Relaxed structures from a DFT study of these cases:
- an N dangling bond (backed by two Si and one Ga) with O in place of the N near the interface of Si3N4 on the polar faces of Al0.25Ga0.75N
- an N dangling bond (backed by two Si and one Ga) near the interface of Si3N4 on the polar faces of Al0.25Ga0.75N

They can include metastable forms and reference structures, such as a clean host or a free molecule. Learned potentials proposed many of the starting structures, and made any amorphous part.

A periodic cell (Al20Ga55H20N145OSi50, charge -1, net moment 1 μB), relaxed in HSE06:
291
Lattice="11.4786 0 0 -0.4415 11.4701 0 -0.3003 -0.2072 23.7841" pbc="T T T"
H 7.29 10.335 0.015
N 10.198 1.206 0.472
N 0.039 6.637 0.532
N 9.175 4.414 0.676
N 6.992 1.987 0.794
N 3.83 2.72 0.83
N 0.749 3.527 0.834
N 6.091 5.034 0.76
N 2.122 8.908 0.838
N 10.563 9.688 0.823
N 4.306 11.08 0.772
N 8.306 7.381 0.913
N 5.243 8.049 0.905
N 1.635 0.422 0.951
N 3.099 5.814 0.954
N 7.471 10.43 1.002
Ga 8.744 2.504 1.24
Ga 10.14 7.865 1.33
Al 9.252 10.976 1.317
Ga 6.538 0.282 1.421
Ga 3.362 0.899 1.431
Al 0.405 1.684 1.353
Ga 5.687 3.198 1.391
Ga 10.952 4.88 1.39
Ga 7.835 5.582 1.435
Al 4.763 6.276 1.446
Ga 1.787 7.059 1.369
Al 0.838 10.196 1.42
Ga 2.578 4.102 1.45
Ga 6.987 8.64 1.536
Ga 3.899 9.334 1.491
N 8.793 2.523 3.244
N 9.227 10.945 3.231
N 0.357 1.764 3.266
N 5.662 3.331 3.347
N 10.965 4.857 3.3
N 10.103 7.851 3.288
N 0.86 10.083 3.325
N 6.527 0.213 3.365
N 3.493 0.962 3.375
N 2.574 4.064 3.394
N 7.827 5.557 3.357
N 4.826 6.34 3.364
N 1.731 7.123 3.361
N 6.947 8.624 3.441
N 3.895 9.329 3.413
Ga 1.686 0.455 3.915
Ga 10.098 1.25 3.94
Ga 6.998 2.021 3.923
Ga 9.204 4.295 3.942
Al 3.039 5.839 3.911
Ga 10.546 9.656 3.932
Ga 3.902 2.764 3.981
Ga 0.802 3.529 3.959
Al 6.088 5.066 3.965
Ga -0.034 6.617 3.99
Ga 8.33 7.354 3.971
Al 5.216 8.09 4.008
Al 2.138 8.862 3.996
Ga 7.452 10.443 3.969
Ga 4.345 11.151 4.03
N 6.108 5.057 5.845
N 2.994 5.855 5.83
N 1.692 0.469 5.882
N 10.096 1.235 5.887
N 6.988 1.967 5.888
N 3.892 2.759 5.916
N 0.773 3.553 5.908
N 9.256 4.309 5.885
N -0.032 6.569 5.936
N 8.336 7.378 5.902
N 5.193 8.146 5.882
N 2.165 8.861 5.894
N 10.533 9.662 5.878
N 7.422 10.466 5.916
N 4.369 11.137 5.974
Al 6.546 0.223 6.531
Ga 8.762 2.509 6.508
Ga 5.668 3.269 6.519
Ga 2.567 4.064 6.513
Al 10.984 4.81 6.522
Ga 7.882 5.572 6.479
Ga 4.767 6.337 6.498
Al 1.722 7.103 6.492
Ga 10.112 7.884 6.536
Ga 6.974 8.657 6.51
Al 3.895 9.376 6.526
Ga 0.83 10.155 6.548
Ga 9.207 10.926 6.549
Ga 3.454 0.97 6.556
Ga 0.383 1.748 6.555
N 6.533 0.229 8.428
N 8.758 2.515 8.441
N 10.994 4.799 8.414
N 7.846 5.573 8.4
N 4.816 6.339 8.441
N 1.727 7.103 8.379
N 3.922 9.342 8.414
N 3.423 1.002 8.505
N 0.414 1.712 8.516
N 5.631 3.304 8.463
N 2.608 4.022 8.462
N 10.107 7.922 8.472
N 6.943 8.641 8.451
N 0.843 10.196 8.512
N 9.204 10.924 8.497
Ga 9.198 4.321 9.028
Al 6.113 5.069 8.995
Ga -0.039 6.61 9.029
Ga 8.313 7.373 9.021
Al 5.22 8.098 9.037
Ga 10.083 1.249 9.112
Ga 6.975 2.017 9.09
Al 3.894 2.766 9.08
Ga 0.849 3.524 9.137
Ga 3.027 5.821 9.094
Ga 2.154 8.866 9.113
Ga 7.415 10.428 9.107
Ga 4.313 11.146 9.081
Al 1.715 0.462 9.157
Ga 10.557 9.705 9.197
N 6.157 5.1 10.842
N 3.879 2.759 10.949
N 9.194 4.322 10.949
N -0.017 6.647 10.95
N 8.349 7.407 10.925
N 5.205 8.094 10.923
N 10.061 1.306 11.049
N 7.03 2.012 11.037
N 2.972 5.843 11.04
N 4.267 11.058 11.02
N 1.667 0.449 11.059
N 0.822 3.503 11.128
N 2.176 8.81 11.079
N 7.409 10.436 11.07
N 10.553 9.763 11.21
Ga 10.968 4.866 11.53
Ga 6.447 0.227 11.633
Al 0.352 1.71 11.64
Al 8.769 2.589 11.582
Ga 5.662 3.339 11.605
Ga 7.858 5.636 11.571
Ga 4.798 6.259 11.575
Ga 10.1 7.91 11.608
Ga 6.974 8.609 11.574
Al 3.926 9.272 11.608
Ga 3.456 0.988 11.707
Al 1.673 7.068 11.677
Ga 2.635 4.043 11.793
Ga 9.122 11.039 11.764
Ga 0.943 10.13 11.86
H 0.254 1.49 13.22
H 3.509 1.075 13.268
N 8.978 2.922 13.388
N 6.124 0.136 13.482
N 10.786 5.198 13.453
N 8.085 5.77 13.485
N 5.036 6.046 13.475
N 9.99 7.819 13.501
N 6.97 8.262 13.459
N 1.388 7.142 13.551
N 4.058 8.658 13.561
N 2.986 4.229 13.67
N 9.042 -0.01 13.806
N 1.571 9.817 13.822
H -0.025 4.534 13.874
Si 9.134 4.548 13.927
Si 8.394 7.402 14.003
H 4.271 9.581 13.97
Si -0.223 6.832 14.113
Si 5.491 7.564 14.052
Si 4.62 4.537 14.22
H 0.46 2.657 14.301
O 5.463 2.994 14.29
Si 2.38 8.331 14.316
H 9.339 10.97 14.358
Si 6.982 11.195 14.515
Si 5.723 1.412 14.631
Si 8.879 1.719 14.585
N 0.559 3.407 14.994
Si 2.183 3.905 15.132
Si 0.909 10.593 15.121
N 7.365 1.342 15.272
N 1.547 0.789 15.406
N 10.684 10.649 15.543
N 9.212 4.309 15.595
N 8.459 7.847 15.716
N 4.685 0.486 15.839
N 10.142 1.838 15.778
N 3.292 2.758 15.81
N 5.688 7.633 15.766
N 6.576 10.161 15.794
N -0.392 6.789 15.87
Si 10.634 3.464 16.017
N 4.678 4.847 15.965
N 2.809 8.044 16.011
Si -0.07 0.804 16.151
Si 3.034 1.18 16.183
H 9.034 5.093 16.204
N 1.936 5.262 16.259
Si 7.028 8.578 16.292
Si 9.799 7.578 16.748
Si 4.371 7.917 16.751
N 1.285 10.006 16.763
Si 5.267 10.852 16.797
Si 4.532 3.359 16.851
H 6.44 2.098 16.971
Si 0.487 5.753 17.007
Si 3.428 5.395 17.06
Si -0.364 10.191 17.157
N 4.246 9.558 17.398
N 11.066 4.216 17.469
Si 2.513 9.149 17.454
N 5.693 2.383 17.61
H 6.802 6.048 17.706
N 2.604 1.329 17.834
N 10.293 8.91 17.794
N -0.141 0.301 17.875
N 9.396 6.429 17.948
N 4.035 6.706 17.965
N 7.081 8.762 18.013
N 6.842 0.113 18.051
N 3.497 4.024 18.097
H 2.085 0.585 18.266
N 0.599 6.747 18.447
H 8.778 2.132 18.463
Si 7.927 5.99 18.654
Si 7.367 10.354 18.738
Si 2.674 2.735 18.801
Si 10.062 3.889 18.902
Si 5.907 1.28 19.016
N 9.65 2.205 18.979
N 8.353 4.426 19.203
Si 10.564 6.512 19.229
N 2.108 8.843 19.198
Si 10.365 0.68 19.278
N 8.974 10.668 19.365
Si 10.107 9.295 19.491
Si 6.495 8.12 19.572
Si 4.263 6.274 19.672
N 4.976 -0.061 19.822
N 1.293 3.03 19.83
Si 1.598 7.265 19.793
N 10.926 4.977 19.936
N 3.797 2.303 20.008
N 5.425 4.908 20.042
N 2.555 5.862 20.142
N 7.495 6.858 20.107
N 4.891 7.921 20.131
N 6.391 2.482 20.242
N 9.895 7.773 20.175
N 6.636 9.747 20.176
Si 7.102 4.051 20.296
N 2.135 0.313 20.383
N -0.029 9.886 20.449
Si 1.717 10.058 20.435
Si 1.122 4.658 20.468
Si 4.891 3.371 20.618
Si 3.769 0.737 20.662
Si 4.782 9.738 20.656
Si 1.126 1.602 20.909
N 10.986 0.936 21.003
H -0.387 10.702 20.959
Si 8.689 7.372 21.32
N 0.691 7.366 21.408
H 0.144 8.224 21.356
N 3.141 9.884 21.53
Si 7.261 10.087 21.769
N 8.373 0.272 22.024
N 7.347 4.324 22.036
N 0.767 4.83 22.184
N 9.542 6.029 22.215
N 8.199 8.739 22.181
H 7.567 0.822 22.334
N 4.067 0.941 22.34
N 4.508 3.648 22.275
N 5.532 10.148 22.26
Si 9.81 1.254 22.375
N 1.664 2.299 22.398
N 10.104 3.034 22.383
H 5.468 6.146 22.393
Si -0.172 6.24 22.492
Si 8.956 4.406 22.687
Si 5.763 4.755 22.788
Si 4.053 10.829 22.807
Si 3.42 2.416 22.893
Si 0.364 3.35 22.895
H 1.891 8.69 23.602
H 10.214 9.463 23.585
H 7.955 7.342 23.688
H 4.972 7.896 23.671

A periodic cell (Al20Ga55H20N145OSi50, charge -2), relaxed in HSE06:
291
Lattice="11.4786 0 0 -0.4415 11.4701 0 -0.3003 -0.2072 23.7841" pbc="T T T"
H 7.263 10.366 0.019
N 10.199 1.202 0.476
N 0.046 6.628 0.523
N 9.178 4.407 0.674
N 6.089 5.034 0.743
N 6.99 1.989 0.799
N 3.832 2.719 0.816
N 0.755 3.521 0.822
N 2.12 8.912 0.84
N 10.56 9.69 0.824
N 4.307 11.08 0.77
N 8.304 7.382 0.909
N 5.242 8.053 0.904
N 1.633 0.425 0.957
N 3.1 5.817 0.954
N 7.466 10.436 1.004
Ga 8.743 2.503 1.238
Ga 10.142 7.862 1.321
Al 9.247 10.98 1.318
Ga 6.531 0.289 1.426
Ga 3.363 0.902 1.425
Al 0.402 1.686 1.355
Ga 5.685 3.204 1.383
Ga 2.58 4.101 1.439
Ga 10.957 4.875 1.381
Ga 7.833 5.58 1.423
Al 4.766 6.278 1.437
Ga 1.785 7.061 1.364
Al 0.834 10.2 1.421
Ga 6.986 8.645 1.533
Ga 3.898 9.339 1.493
N 8.784 2.535 3.246
N 9.218 10.958 3.234
N 0.348 1.776 3.269
N 5.654 3.346 3.342
N 10.958 4.866 3.294
N 7.82 5.569 3.35
N 10.096 7.862 3.282
N 0.852 10.096 3.326
N 6.518 0.229 3.369
N 3.486 0.976 3.373
N 2.567 4.075 3.387
N 4.821 6.354 3.359
N 1.725 7.136 3.359
N 6.941 8.639 3.441
N 3.889 9.345 3.414
Ga 1.68 0.47 3.916
Ga 10.087 1.266 3.946
Ga 6.989 2.039 3.927
Ga 9.195 4.308 3.944
Al 3.034 5.852 3.907
Ga 10.537 9.669 3.931
Ga 3.896 2.779 3.981
Ga 0.796 3.543 3.96
Al 6.082 5.081 3.965
Ga -0.042 6.628 3.985
Ga 8.322 7.365 3.969
Al 5.209 8.105 4.008
Al 2.131 8.877 3.994
Ga 7.442 10.461 3.974
Ga 4.337 11.17 4.037
N 6.095 5.082 5.844
N 2.983 5.878 5.829
N 1.681 0.495 5.884
N 10.076 1.263 5.894
N 6.972 1.996 5.891
N 3.882 2.785 5.915
N 0.758 3.578 5.908
N 9.238 4.331 5.889
N -0.047 6.59 5.931
N 8.322 7.4 5.899
N 5.181 8.174 5.881
N 2.153 8.887 5.889
N 10.52 9.685 5.878
N 7.406 10.497 5.921
N 4.358 11.169 5.98
Ga 8.737 2.534 6.531
Ga 5.654 3.298 6.536
Ga 2.555 4.086 6.517
Al 10.965 4.834 6.525
Ga 7.864 5.596 6.492
Ga 4.758 6.363 6.503
Al 1.707 7.129 6.487
Ga 10.098 7.907 6.537
Ga 6.964 8.685 6.511
Al 3.882 9.409 6.526
Al 6.532 0.261 6.55
Ga 3.441 1.003 6.571
Ga 0.367 1.772 6.559
Ga 0.818 10.181 6.55
Ga 9.194 10.952 6.555
N 6.516 0.288 8.448
N 10.965 4.83 8.414
N 7.82 5.607 8.414
N 4.8 6.384 8.444
N 1.702 7.144 8.368
N 6.933 8.684 8.446
N 3.903 9.392 8.409
N 3.406 1.049 8.518
N 0.389 1.742 8.516
N 8.717 2.547 8.467
N 5.607 3.349 8.472
N 2.587 4.052 8.461
N 10.088 7.952 8.47
N 0.828 10.231 8.511
N 9.19 10.957 8.499
Ga 9.17 4.351 9.049
Al 6.086 5.103 9.033
Ga -0.059 6.641 9.031
Ga 8.294 7.408 9.03
Al 5.205 8.156 9.027
Ga 10.055 1.285 9.123
Al 3.885 2.814 9.121
Ga 0.824 3.556 9.134
Ga 3.002 5.859 9.077
Ga 2.141 8.902 9.116
Ga 7.396 10.476 9.113
Ga 4.298 11.196 9.099
Al 1.698 0.499 9.165
Ga 6.925 2.08 9.174
Ga 10.542 9.735 9.2
N 6.114 5.154 10.872
N -0.04 6.677 10.949
N 8.33 7.446 10.935
N 5.194 8.197 10.901
N 3.867 2.825 10.98
N 9.156 4.353 10.971
N 2.94 5.89 11.002
N 4.253 11.129 11.033
N 1.648 0.488 11.063
N 10.026 1.343 11.053
N 6.953 2.103 11.134
N 0.778 3.534 11.111
N 2.168 8.853 11.079
N 7.394 10.494 11.063
N 10.543 9.788 11.203
Ga 10.934 4.897 11.538
Ga 4.761 6.377 11.514
Al 0.322 1.743 11.637
Al 8.723 2.618 11.617
Ga 7.817 5.675 11.586
Ga 10.087 7.939 11.62
Ga 6.968 8.67 11.573
Al 3.913 9.354 11.621
Ga 6.43 0.286 11.678
Ga 3.439 1.057 11.721
Al 1.658 7.104 11.669
Ga 2.584 4.087 11.769
Ga 9.118 11.062 11.765
Ga 5.569 3.492 11.89
Ga 0.929 10.166 11.866
H 0.227 1.498 13.211
H 3.516 1.092 13.282
N 8.941 2.905 13.43
N 4.884 6.309 13.394
N 6.178 0.046 13.528
N 10.755 5.205 13.455
N 8.049 5.783 13.502
N 1.38 7.163 13.537
N 9.984 7.824 13.511
N 6.997 8.355 13.472
N 2.922 4.308 13.621
N 4.046 8.825 13.576
N 9.112 -0.079 13.764
N 1.532 9.821 13.817
H -0.055 4.532 13.874
Si 9.098 4.547 13.95
Si 4.601 4.708 13.973
Si 8.386 7.415 14.015
Si 5.463 7.726 14.039
H 4.19 9.762 13.981
Si -0.223 6.831 14.116
H 0.451 2.654 14.283
Si 2.38 8.352 14.306
H 9.424 10.922 14.317
Si 7.073 11.04 14.513
Si 8.905 1.648 14.594
Si 5.814 1.19 14.81
O 5.558 2.759 14.937
N 0.552 3.418 14.957
Si 2.191 3.897 15.096
Si 0.884 10.564 15.136
N 7.489 1.126 15.344
N 1.522 0.75 15.421
N 9.216 4.307 15.613
N 10.665 10.614 15.573
N 3.229 2.695 15.736
N 5.688 7.604 15.748
N 8.468 7.802 15.735
N 10.169 1.823 15.774
N 4.665 4.858 15.767
N 6.591 10.072 15.827
N 4.669 0.323 15.892
N -0.37 6.77 15.875
Si 10.648 3.454 15.999
N 2.814 8.039 15.991
Si -0.072 0.774 16.173
Si 3.025 1.137 16.177
H 9.064 5.088 16.233
N 1.968 5.227 16.262
Si 7.033 8.504 16.329
Si 4.734 3.242 16.443
Si 4.367 7.841 16.741
Si 9.819 7.545 16.758
N 1.285 9.967 16.77
Si 5.273 10.741 16.851
H 6.529 1.972 16.997
Si 3.515 5.271 16.994
Si 0.531 5.723 17.002
Si -0.359 10.158 17.178
Si 2.525 9.11 17.449
N 5.742 2.318 17.549
N 11.083 4.19 17.46
N 4.265 9.454 17.456
H 6.821 6.016 17.718
N 2.635 1.264 17.829
N 10.303 8.875 17.814
N -0.133 0.269 17.895
N 4.076 6.612 17.922
N 3.65 3.918 17.969
N 9.414 6.399 17.957
N 7.102 8.699 18.043
N 6.843 0.04 18.074
H 2.082 0.548 18.263
H 8.795 2.104 18.443
N 0.616 6.718 18.447
Si 2.778 2.713 18.711
Si 7.947 5.961 18.665
Si 7.38 10.302 18.756
Si 10.083 3.858 18.889
Si 5.9 1.265 18.982
N 9.658 2.174 18.974
N 8.379 4.399 19.206
Si 10.587 6.474 19.23
N 2.116 8.808 19.202
Si 10.368 0.651 19.285
N 8.985 10.63 19.386
Si 10.122 9.26 19.508
Si 4.282 6.216 19.627
Si 6.501 8.067 19.59
N 4.988 -0.111 19.824
N 1.375 3.006 19.788
Si 1.622 7.227 19.786
N 10.955 4.935 19.93
N 3.849 2.255 19.968
N 5.453 4.877 20.042
N 2.577 5.816 20.117
N 7.514 6.818 20.126
N 4.893 7.868 20.124
N 6.42 2.447 20.232
N 9.918 7.734 20.185
N 6.648 9.694 20.195
Si 7.122 4.015 20.287
N 2.152 0.278 20.383
Si 1.164 4.616 20.438
Si 1.732 10.025 20.439
N -0.016 9.857 20.468
Si 3.786 0.706 20.645
Si 4.917 3.335 20.593
Si 4.791 9.701 20.653
Si 1.159 1.592 20.869
N 11.007 0.928 20.994
H -0.365 10.685 20.963
Si 8.709 7.338 21.325
N 0.721 7.332 21.405
H 0.182 8.196 21.355
N 3.152 9.844 21.543
Si 7.276 10.048 21.779
N 8.395 0.238 22.024
N 7.359 4.296 22.032
N 0.792 4.801 22.166
N 9.562 5.997 22.214
N 8.222 8.704 22.195
H 7.581 0.801 22.291
N 4.077 0.919 22.329
N 4.518 3.622 22.253
N 5.544 10.116 22.271
Si 9.826 1.237 22.366
N 1.676 2.277 22.379
N 10.112 3.014 22.382
H 5.475 6.131 22.374
Si -0.149 6.209 22.476
Si 8.965 4.383 22.682
Si 5.769 4.739 22.762
Si 4.062 10.808 22.8
Si 3.429 2.397 22.875
Si 0.379 3.329 22.878
H 1.892 8.698 23.604
H 10.209 9.465 23.586
H 7.954 7.36 23.685
H 4.971 7.909 23.669

A periodic cell (Al20Ga55H20N145OSi50, charge +2), relaxed in HSE06:
291
Lattice="11.4786 0 0 -0.4415 11.4701 0 -0.3003 -0.2072 23.7841" pbc="T T T"
H 7.263 10.339 0.024
N 10.199 1.203 0.473
N 0.043 6.632 0.529
N 9.174 4.408 0.675
N 6.988 1.986 0.8
N 3.832 2.718 0.828
N 0.751 3.523 0.834
N 6.087 5.03 0.756
N 2.123 8.909 0.844
N 10.563 9.687 0.824
N 4.302 11.085 0.772
N 8.303 7.377 0.915
N 5.241 8.049 0.91
N 1.637 0.428 0.978
N 3.095 5.81 0.981
N 7.465 10.429 1.007
Ga 8.74 2.503 1.244
Ga 10.137 7.864 1.328
Al 9.247 10.973 1.316
Ga 6.537 0.283 1.432
Ga 3.372 0.902 1.446
Al 0.394 1.69 1.364
Ga 5.688 3.198 1.4
Ga 10.95 4.876 1.391
Ga 7.835 5.579 1.436
Ga 1.777 7.065 1.376
Al 0.834 10.19 1.425
Ga 2.573 4.087 1.459
Al 4.774 6.278 1.451
Ga 6.987 8.638 1.541
Ga 3.901 9.337 1.498
N 9.224 10.948 3.232
N 0.356 1.766 3.277
N 8.789 2.526 3.25
N 10.962 4.856 3.304
N 10.102 7.85 3.287
N 0.859 10.09 3.331
N 6.522 0.218 3.378
N 3.49 0.968 3.391
N 5.658 3.333 3.358
N 2.575 4.066 3.405
N 7.823 5.556 3.361
N 4.822 6.34 3.369
N 1.732 7.123 3.366
N 6.947 8.624 3.449
N 3.896 9.336 3.422
Ga 1.684 0.459 3.921
Ga 10.09 1.252 3.938
Ga 6.997 2.027 3.925
Ga 9.2 4.297 3.946
Al 3.04 5.842 3.918
Ga 10.54 9.656 3.924
Ga 3.904 2.768 3.993
Ga 0.798 3.535 3.962
Al 6.088 5.069 3.971
Ga -0.038 6.618 3.988
Ga 8.329 7.352 3.969
Al 5.216 8.092 4.008
Al 2.138 8.866 3.993
Ga 7.451 10.444 3.965
Ga 4.343 11.155 4.039
N 2.995 5.86 5.847
N 1.692 0.478 5.904
N 10.089 1.244 5.892
N 6.985 1.978 5.899
N 3.892 2.768 5.944
N 0.771 3.562 5.918
N 9.249 4.313 5.899
N 6.104 5.062 5.859
N -0.034 6.573 5.94
N 8.334 7.377 5.905
N 5.19 8.146 5.888
N 2.161 8.864 5.895
N 10.531 9.664 5.876
N 7.421 10.471 5.919
N 4.363 11.15 5.999
Al 6.553 0.234 6.52
Ga 0.372 1.759 6.541
Ga 8.755 2.517 6.513
Ga 5.674 3.28 6.526
Ga 2.562 4.073 6.512
Al 10.976 4.819 6.519
Ga 7.876 5.577 6.487
Ga 4.77 6.341 6.505
Al 1.716 7.108 6.487
Ga 10.109 7.887 6.525
Ga 6.976 8.659 6.494
Al 3.89 9.376 6.51
Ga 0.825 10.153 6.53
Ga 9.21 10.931 6.532
Ga 3.449 0.984 6.562
N 6.544 0.242 8.431
N 10.985 4.807 8.421
N 7.832 5.58 8.423
N 1.72 7.114 8.384
N 6.945 8.646 8.441
N 3.917 9.346 8.407
N 0.399 1.728 8.518
N 8.741 2.521 8.463
N 5.636 3.315 8.494
N 2.602 4.035 8.484
N 4.816 6.346 8.469
N 10.103 7.925 8.471
N 0.838 10.197 8.508
N 9.215 10.933 8.487
N 3.418 1.027 8.575
Ga 9.189 4.33 9.026
Al 6.11 5.078 9.028
Ga -0.047 6.619 9.023
Ga 8.312 7.381 9.011
Al 5.226 8.117 9.02
Ga 4.34 11.132 9.009
Al 1.666 0.462 9.107
Ga 10.071 1.255 9.101
Ga 6.971 2.021 9.11
Al 3.908 2.819 9.068
Ga 0.832 3.539 9.121
Ga 3.017 5.842 9.079
Ga 2.15 8.874 9.102
Ga 7.434 10.425 9.066
Ga 10.551 9.701 9.176
N 6.126 5.081 10.908
N 8.344 7.413 10.926
N 5.213 8.142 10.914
N 10.059 1.314 11.048
N 3.916 2.807 11.02
N 9.179 4.329 10.954
N 2.966 5.855 11.046
N -0.022 6.654 10.954
N 7.439 10.436 11.024
N 4.273 11.075 10.992
N 1.658 0.461 11.065
N 7.007 1.999 11.104
N 0.818 3.517 11.136
N 2.182 8.824 11.08
N 10.562 9.767 11.203
Ga 3.458 0.986 11.26
Ga 10.946 4.883 11.531
Ga 4.788 6.334 11.53
Ga 6.483 0.169 11.615
Al 0.331 1.735 11.642
Al 8.772 2.595 11.584
Ga 7.857 5.653 11.576
Ga 10.095 7.914 11.606
Ga 6.992 8.632 11.563
Al 3.925 9.293 11.619
Ga 5.713 3.341 11.659
Al 1.663 7.085 11.668
Ga 9.139 11.036 11.733
Ga 2.595 4.08 11.758
Ga 0.929 10.11 11.859
H 0.267 1.509 13.219
N 8.941 2.932 13.386
N 4.9 6.272 13.445
N 5.664 11.12 13.408
O 5.626 3.653 13.497
N 10.757 5.196 13.459
N 8.055 5.799 13.492
N 9.995 7.822 13.503
N 6.996 8.341 13.471
N 1.397 7.126 13.558
N 4.027 8.753 13.572
H 4.526 1.694 13.669
N 2.999 4.283 13.718
N 9.043 -0.044 13.79
N 1.546 9.809 13.814
H -0.068 4.52 13.873
Si 9.088 4.556 13.935
H 4.206 9.702 13.93
Si 8.397 7.421 14.017
Si -0.234 6.822 14.121
Si 5.472 7.738 14.052
Si 4.676 4.764 14.168
H 0.448 2.657 14.293
Si 2.384 8.337 14.324
H 9.367 10.962 14.327
Si 5.527 0.928 14.44
Si 8.771 1.685 14.525
Si 7.007 11.008 14.452
N 7.167 1.268 15
N 0.538 3.386 15.012
Si 0.881 10.577 15.118
Si 2.133 3.934 15.178
N 1.52 0.785 15.371
N 10.665 10.631 15.543
N 9.168 4.317 15.602
N 10.05 1.818 15.74
N 3.325 2.743 15.715
N 8.472 7.83 15.73
N 4.611 0.308 15.828
N 5.689 7.651 15.759
N 4.729 4.823 15.916
N -0.381 6.775 15.873
N 6.626 10.138 15.853
Si 10.571 3.444 16.015
N 2.815 8.035 16.014
Si -0.14 0.795 16.121
Si 3.026 1.114 16.133
H 9.02 5.111 16.208
N 1.951 5.256 16.283
Si 7.051 8.542 16.338
Si 4.605 3.338 16.8
Si 9.817 7.571 16.763
Si 4.377 7.904 16.767
N 1.293 10.014 16.752
H 6.408 1.959 16.867
Si 5.283 10.786 16.85
Si 0.472 5.737 17.023
Si 3.469 5.382 17.052
Si -0.358 10.193 17.166
N 4.252 9.513 17.441
N 5.695 2.289 17.521
N 11.057 4.193 17.455
Si 2.508 9.141 17.464
H 6.82 6.044 17.704
N 2.569 1.354 17.766
N 10.313 8.905 17.801
N -0.134 0.32 17.856
H 1.802 0.743 18.038
N 3.541 3.959 18.005
N 9.412 6.422 17.956
N 4.075 6.672 17.956
N 7.093 8.732 18.043
N 6.848 0.089 18.053
N 0.602 6.731 18.447
H 8.724 2.135 18.563
Si 7.94 5.986 18.66
Si 2.698 2.715 18.794
Si 7.381 10.334 18.755
Si 10.06 3.877 18.903
Si 5.901 1.261 19.014
N 9.649 2.197 18.974
N 8.363 4.419 19.196
Si 10.572 6.499 19.247
N 2.104 8.827 19.189
Si 10.364 0.678 19.285
N 8.988 10.661 19.356
Si 10.116 9.285 19.501
Si 6.507 8.101 19.604
Si 4.282 6.268 19.686
N 4.987 -0.088 19.808
N 1.338 3.023 19.82
Si 1.605 7.248 19.791
N 3.865 2.261 19.932
N 10.944 4.955 19.929
N 5.424 4.887 20.009
N 2.57 5.837 20.109
N 7.504 6.833 20.122
N 4.896 7.905 20.14
N 6.413 2.476 20.202
N 9.899 7.764 20.182
N 6.646 9.733 20.19
N 2.144 0.316 20.332
Si 7.119 4.044 20.293
N -0.02 9.882 20.448
Si 1.721 10.056 20.42
Si 1.137 4.646 20.47
Si 3.777 0.708 20.647
Si 4.912 3.347 20.608
Si 4.789 9.727 20.664
Si 1.134 1.588 20.902
N 10.996 0.931 20.994
H -0.379 10.693 20.964
Si 8.699 7.358 21.337
H 0.169 8.209 21.349
N 0.704 7.343 21.394
N 3.14 9.893 21.516
Si 7.268 10.077 21.787
N 8.38 0.263 22.022
N 7.347 4.309 22.029
N 0.785 4.816 22.182
N 9.554 6.012 22.211
N 8.204 8.726 22.188
H 7.575 0.813 22.339
N 4.068 0.938 22.32
N 4.507 3.631 22.254
N 5.53 10.14 22.264
Si 9.813 1.247 22.383
N 1.667 2.282 22.392
N 10.11 3.025 22.38
H 5.458 6.125 22.372
Si -0.162 6.226 22.496
Si 8.959 4.393 22.689
Si 5.763 4.741 22.787
Si 4.054 10.829 22.809
Si 3.422 2.405 22.894
Si 0.366 3.338 22.895
H 1.892 8.69 23.608
H 10.215 9.462 23.586
H 7.947 7.342 23.691
H 4.972 7.9 23.675
